Calculated properties

Within r²SCAN + spin-orbit coupling, conduction electrons in CuLa₂SbS₅ (No. 46) is found to have a Seebeck coefficient at 900 K (doping 1e+18 per cm³) of -712 μV/K, a Seebeck coefficient at 900 K (doping 1e+19 per cm³) of -513 μV/K, a Seebeck coefficient at 900 K (doping 1e+20 per cm³) of -316 μV/K and a Seebeck coefficient at 900 K (doping 1e+21 per cm³) of -122 μV/K.
Within HSE06 + spin-orbit coupling, holes in D022 TaAl3 (I4/mmm) is found to have a Seebeck coefficient at 900 K (doping 1e+18 per cm³) of 0 μV/K, a Seebeck coefficient at 900 K (doping 1e+19 per cm³) of 0 μV/K, a Seebeck coefficient at 900 K (doping 1e+20 per cm³) of 5 μV/K and a Seebeck coefficient at 900 K (doping 1e+21 per cm³) of 48 μV/K.
Within r²SCAN + spin-orbit coupling, electrons in LiSbS2 (C2/c) (remark: The undoped crystal's own electrons and holes change the coefficient by 10 μV/K or more up to 10¹⁸ per cm³ at 600 K and up to 10¹⁹ at 900 K, and the second set's often at heavier doping and lower temperature too. Those values hang on the gap, and on giving electrons and holes the same relaxation time. r2SCAN usually makes a gap too narrow. HSE06 gives these bands a gap of 0.92 eV) is found to have a Seebeck coefficient at 900 K (doping 1e+18 per cm³) of -208 μV/K, a Seebeck coefficient at 900 K (doping 1e+19 per cm³) of -444 μV/K, a Seebeck coefficient at 900 K (doping 1e+20 per cm³) of -281 μV/K and a Seebeck coefficient at 900 K (doping 1e+21 per cm³) of -109 μV/K.
Holes in Ba2SrTeO6 (R-3) was studied in r²SCAN + spin-orbit coupling, where its Seebeck coefficient at 900 K (doping 1e+18 per cm³) equals 887 μV/K, its Seebeck coefficient at 900 K (doping 1e+19 per cm³) equals 688 μV/K, its Seebeck coefficient at 900 K (doping 1e+20 per cm³) equals 490 μV/K and its Seebeck coefficient at 900 K (doping 1e+21 per cm³) equals 293 μV/K.
Within HSE06 + spin-orbit coupling, free holes in 4H-stannic selenide is found to have a Seebeck coefficient at 900 K (doping 1e+18 per cm³) of 245 μV/K, a Seebeck coefficient at 900 K (doping 1e+19 per cm³) of 575 μV/K, a Seebeck coefficient at 900 K (doping 1e+20 per cm³) of 388 μV/K and a Seebeck coefficient at 900 K (doping 1e+21 per cm³) of 208 μV/K.
Within r²SCAN + spin-orbit coupling, free holes in YBiP₂O₈ (No. 119) is found to have a Seebeck coefficient at 900 K (doping 1e+18 per cm³) of 728 μV/K, a Seebeck coefficient at 900 K (doping 1e+19 per cm³) of 529 μV/K, a Seebeck coefficient at 900 K (doping 1e+20 per cm³) of 332 μV/K and a Seebeck coefficient at 900 K (doping 1e+21 per cm³) of 141 μV/K.
Within r²SCAN + spin-orbit coupling, free holes in Li₂NaAsO₄ (No. 31) (remark: The holes are so heavy that they may hop rather than move in bands, which the calculation assumes) is found to have a Seebeck coefficient at 900 K (doping 1e+18 per cm³) of 900 μV/K, a Seebeck coefficient at 900 K (doping 1e+19 per cm³) of 702 μV/K, a Seebeck coefficient at 900 K (doping 1e+20 per cm³) of 504 μV/K and a Seebeck coefficient at 900 K (doping 1e+21 per cm³) of 307 μV/K.
Holes in Ag2GeS3 (Cc) was studied in HSE06 + spin-orbit coupling, where its Seebeck coefficient at 900 K (doping 1e+18 per cm³) equals 765 μV/K, its Seebeck coefficient at 900 K (doping 1e+19 per cm³) equals 567 μV/K, its Seebeck coefficient at 900 K (doping 1e+20 per cm³) equals 370 μV/K and its Seebeck coefficient at 900 K (doping 1e+21 per cm³) equals 180 μV/K.
Within r²SCAN + spin-orbit coupling, electrons in YInO3 (R-3c) is found to have a Seebeck coefficient at 900 K (doping 1e+18 per cm³) of -533 μV/K, a Seebeck coefficient at 900 K (doping 1e+19 per cm³) of -336 μV/K and a Seebeck coefficient at 900 K (doping 1e+20 per cm³) of -155 μV/K.
Within r²SCAN + spin-orbit coupling, conduction electrons in BaAsS₂ (No. 14) is found to have a Seebeck coefficient at 900 K (doping 1e+18 per cm³) of -664 μV/K, a Seebeck coefficient at 900 K (doping 1e+19 per cm³) of -466 μV/K, a Seebeck coefficient at 900 K (doping 1e+20 per cm³) of -270 μV/K and a Seebeck coefficient at 900 K (doping 1e+21 per cm³) of -97 μV/K.
Within HSE06 + spin-orbit coupling, conduction electrons in Sr₅As₄ (No. 64) is found to have a Seebeck coefficient at 900 K (doping 1e+18 per cm³) of -466 μV/K, a Seebeck coefficient at 900 K (doping 1e+19 per cm³) of -557 μV/K, a Seebeck coefficient at 900 K (doping 1e+20 per cm³) of -364 μV/K and a Seebeck coefficient at 900 K (doping 1e+21 per cm³) of -164 μV/K.
Free holes in Au₂BaSe₂ (No. 141) was studied in r²SCAN + spin-orbit coupling, where its Seebeck coefficient at 900 K (doping 1e+18 per cm³) equals 701 μV/K, its Seebeck coefficient at 900 K (doping 1e+19 per cm³) equals 503 μV/K, its Seebeck coefficient at 900 K (doping 1e+20 per cm³) equals 307 μV/K and its Seebeck coefficient at 900 K (doping 1e+21 per cm³) equals 124 μV/K.